Computed values

r²SCAN gives a nearest-neighbor $\mathrm{F_{i}}$–$\mathrm{Ge_{Zr}}$ pair in m-ZrO$_2$ (O site (3 × Zr, 2.05–2.16 Å), q = -1) (remark: such values missed their lab check) an initial-state O 1s BE shift vs. pristine bulk (one atom, 3.2 Å from defect center) of -0.37 eV, an initial-state O 1s BE shift vs. pristine bulk (one atom, 3.3 Å from defect center) of -0.22 eV, an initial-state O 1s BE shift vs. pristine bulk (one atom, 3.5 Å from defect center) of -0.35 eV, an initial-state O 1s BE shift vs. pristine bulk (one atom, 3.7 Å from defect center) of 0.49 eV and an initial-state O 1s BE shift vs. pristine bulk (one atom, 3.8 Å from defect center) of -0.35 eV.
r²SCAN predicts that $\mathrm{Ca_{Al}}$ in corundum (Al$_2$O$_3$) (charge state -1) (remark: such values missed their lab check) has an initial-state O 1s core-level binding-energy shift relative to the perfect crystal, averaged over 3 atoms 2.1 Å from the defect center of -1.19 eV, an initial-state O 1s core-level binding-energy shift relative to the perfect crystal, averaged over 3 atoms 2.3 Å from the defect center of -1.00 eV, an initial-state O 1s core-level binding-energy shift relative to the perfect crystal, averaged over 2 atoms 3.2 Å from the defect center of -0.32 eV and an initial-state O 1s core-level binding-energy shift relative to the perfect crystal, averaged over 2 atoms 4.2 Å from the defect center of -0.63 eV.
r²SCAN gives $\mathrm{Hg_{Ga}}$ in InGaZnO$_4$ [P2/m] (row-ordered Ga/Zn, charge state -1) (remark: such values missed their lab check) an initial-state O 1s BE shift vs. pristine bulk (one atom, 2.2 Å from defect center) of -0.27 eV, an initial-state O 1s core-level binding-energy shift relative to the perfect crystal, averaged over 3 atoms 2.3 Å from the defect center of -0.73 eV, an initial-state O 1s BE shift vs. pristine bulk (one atom, 2.4 Å from defect center) of -0.61 eV and an initial-state O 1s core-level binding-energy shift relative to the perfect crystal, averaged over 3 atoms 4.1 Å from the defect center of -0.60 eV.
r²SCAN gives a nearest-neighbor $\mathrm{H_{i}}$–$\mathrm{F_{O}}$ pair in beta-Ga$_2$O$_3$ [C2/m] (O site (3 × Ga, 1.84–1.94 Å), q = 0) (remark: such values missed their lab check) an initial-state O 1s ΔBE referenced to the defect-free host (1 atom, distance to defect center 2.6 Å, algebraic minimum over 2 nonequivalent sites at that distance) of -0.60 eV, a mean O 1s BE shift vs. defect-free bulk in the initial-state approximation (2 atoms 2.6 Å from the defect centre, higher-valued of 2 groups at this distance) of -0.17 eV, an initial-state O 1s BE shift vs. pristine bulk (one atom, 2.8 Å from defect center) of -0.21 eV, an initial-state O 1s ΔBE referenced to the defect-free host (1 atom, distance to defect center 2.9 Å, algebraic minimum over 2 nonequivalent sites at that distance) of 0.07 eV, an initial-state O 1s core-level shift (CLS, binding-energy scale) from pristine bulk for one atom in the shell 2.9 Å from the defect center, higher in value of the shell's 2 site classes of 0.25 eV and an initial-state O 1s BE shift vs. pristine bulk (one atom, 3.3 Å from defect center) of 0.23 eV.
r²SCAN predicts that a nearest-neighbor $\mathrm{S_{O}}$–$\mathrm{P_{Si}}$ pair in α-quartz SiO$_2$ [P3$_2$21] (charge state -1) (remark: such values missed their lab check) has an initial-state O 1s ΔBE referenced to the defect-free host (1 atom, distance to defect center 2.3 Å, algebraic minimum over 2 nonequivalent sites at that distance) of -0.83 eV, an initial-state O 1s core-level shift (CLS, binding-energy scale) from pristine bulk for one atom in the shell 2.3 Å from the defect center, higher in value of the shell's 2 site classes of -0.60 eV, an initial-state O 1s BE shift vs. pristine bulk (one atom, 2.8 Å from defect center) of -1.19 eV, an initial-state O 1s core-level binding energy shift relative to pristine bulk for an atom 3.1 Å from the defect center (3rd highest value among 3 inequivalent site types at that distance) of -1.17 eV, an initial-state O 1s core-level binding energy shift relative to the pristine crystal for an atom 3.1 Å from the defect center (2nd highest value among 3 inequivalent site types at that distance) of -1.11 eV and an O 1s binding energy shift from the defect-free crystal in the initial-state approximation, for one atom 3.1 Å from the defect centre (highest value of 3 site types at this distance) of -0.90 eV.
r²SCAN predicts that $\mathrm{B_{Mg}}$ in periclase (MgO) (charge state +1) (remark: such values missed their lab check) has an initial-state O 1s core-level binding-energy shift relative to the perfect crystal, averaged over 3 atoms 1.4 Å from the defect center of 2.20 eV, an initial-state O 1s BE shift vs. pristine bulk (one atom, 2.7 Å from defect center) of 0.57 eV and an initial-state O 1s core-level binding-energy shift relative to the perfect crystal, averaged over 3 atoms 2.9 Å from the defect center of -0.43 eV.
r²SCAN predicts that $\mathrm{Mg_{Cu}}$ in cuprite (Cu$_2$O) (charge state +1) (remark: such values missed their lab check) has an initial-state O 1s core-level binding-energy shift relative to the perfect crystal, averaged over 2 atoms 1.7 Å from the defect center of 0.03 eV and an initial-state O 1s core-level binding-energy shift relative to the perfect crystal, averaged over 2 atoms 2.5 Å from the defect center of 0.68 eV.
r²SCAN predicts that a nearest-neighbor $\mathrm{F_{O}}$–$\mathrm{F_{O}}$ pair in ordered Hf$_{0.5}$Zr$_{0.5}$O$_2$ [Pc] (polar o-phase, Hf/Zr on alternating (001) planes, q = -2, first O site: 2 × Zr at 2.04–2.16 Å, 1 × Hf at 2.13 Å, second O site: 2 × Zr at 2.03–2.16 Å, 1 × Hf at 2.13 Å) (remark: such values missed their lab check) has an initial-state O 1s BE shift vs. pristine bulk (one atom, 2.3 Å from defect center) of -0.27 eV, an initial-state O 1s BE shift vs. pristine bulk (one atom, 2.4 Å from defect center) of -0.33 eV, an initial-state O 1s BE shift vs. pristine bulk (one atom, 2.7 Å from defect center) of -0.35 eV, an initial-state O 1s ΔBE referenced to the defect-free host (1 atom, distance to defect center 3.2 Å, algebraic minimum over 2 nonequivalent sites at that distance) of -0.67 eV, an initial-state O 1s core-level shift (CLS, binding-energy scale) from pristine bulk for one atom in the shell 3.2 Å from the defect center, higher in value of the shell's 2 site classes of -0.09 eV and an initial-state O 1s BE shift vs. pristine bulk (one atom, 3.3 Å from defect center) of -0.24 eV.
r²SCAN predicts that a nearest-neighbor $\mathrm{Sn_{Hf}}$–$\mathrm{Al_{Hf}}$ pair in monoclinic HfO$_2$ [P2$_1$/c] (charge state -1) (remark: such values missed their lab check) has an initial-state O 1s BE shift vs. pristine bulk (one atom, 0.7 Å from defect center) of -0.32 eV, an initial-state O 1s BE shift vs. pristine bulk (one atom, 2.2 Å from defect center) of -0.40 eV, an initial-state O 1s BE shift vs. pristine bulk (one atom, 2.3 Å from defect center) of -0.44 eV, an initial-state O 1s BE shift vs. pristine bulk (one atom, 2.4 Å from defect center) of 0.17 eV, an initial-state O 1s core-level binding-energy shift relative to the perfect crystal, averaged over 2 atoms 2.9 Å from the defect center of 0.03 eV and an initial-state O 1s ΔBE referenced to the defect-free host (1 atom, distance to defect center 3.1 Å, algebraic minimum over 2 nonequivalent sites at that distance) of -0.50 eV.
r²SCAN gives a nearest-neighbor $\mathrm{Si_{In}}$–$\mathrm{Al_{In}}$ pair in bixbyite In$_2$O$_3$ [Ia$\bar{3}$] (q = +1, In sites with In–O = 2.18 Å (×6) and In–O = 2.13–2.23 Å (×6), respectively) (remark: such values missed their lab check) an initial-state O 1s ΔBE referenced to the defect-free host (1 atom, distance to defect center 1.4 Å, algebraic minimum over 2 nonequivalent sites at that distance) of -0.48 eV, an initial-state O 1s core-level shift (CLS, binding-energy scale) from pristine bulk for one atom in the shell 1.4 Å from the defect center, higher in value of the shell's 2 site classes of 0.05 eV, an initial-state O 1s ΔBE referenced to the defect-free host (1 atom, distance to defect center 2.5 Å, algebraic minimum over 2 nonequivalent sites at that distance) of 0.25 eV, an initial-state O 1s core-level shift (CLS, binding-energy scale) from pristine bulk for one atom in the shell 2.5 Å from the defect center, higher in value of the shell's 2 site classes of 0.72 eV, an initial-state O 1s BE shift vs. pristine bulk (one atom, 2.6 Å from defect center) of 0.44 eV and an initial-state O 1s BE shift vs. pristine bulk (one atom, 2.7 Å from defect center) of 0.01 eV.
r²SCAN gives $\mathrm{Hf_{Zn}}$ in zincite (ZnO) (charge state +2) (remark: such values missed their lab check) an initial-state O 1s core-level binding-energy shift relative to the perfect crystal, averaged over 4 atoms 2.0 Å from the defect center of 1.56 eV and an initial-state O 1s BE shift vs. pristine bulk (one atom, 3.0 Å from defect center) of 1.09 eV.
r²SCAN predicts that a nearest-neighbor $\mathrm{O_{i}}$–$\mathrm{O_{i}}$ pair in cubic Y$_2$O$_3$ (charge state 0) (remark: such values missed their lab check) has an initial-state O 1s BE shift vs. pristine bulk (one atom, 1.5 Å from defect center) of 2.33 eV, an initial-state O 1s ΔBE referenced to the defect-free host (1 atom, distance to defect center 1.6 Å, algebraic minimum over 2 nonequivalent sites at that distance) of 2.42 eV, an initial-state O 1s core-level shift (CLS, binding-energy scale) from pristine bulk for one atom in the shell 1.6 Å from the defect center, higher in value of the shell's 2 site classes of 2.59 eV, an initial-state O 1s BE shift vs. pristine bulk (one atom, 2.2 Å from defect center) of -0.22 eV, an initial-state O 1s BE shift vs. pristine bulk (one atom, 2.3 Å from defect center) of 2.49 eV and an initial-state O 1s BE shift vs. pristine bulk (one atom, 3.2 Å from defect center) of -0.13 eV.
r²SCAN gives a nearest-neighbor $\mathrm{Zn_{Sn}}$–$\mathrm{F_{O}}$ pair in cassiterite (SnO$_2$) (charge state -1) (remark: such values missed their lab check) an initial-state O 1s core-level binding-energy shift relative to the perfect crystal, averaged over 2 atoms 3.9 Å from the defect center of -0.13 eV and an initial-state O 1s BE shift vs. pristine bulk (one atom, 4.0 Å from defect center) of -0.22 eV.